{"compound": "Pb5C3Ge2", "space_group": "P3m1", "method": "SevenNet-l3i5 (machine-learned potential)", "E_f [eV atom⁻¹]": 1.0}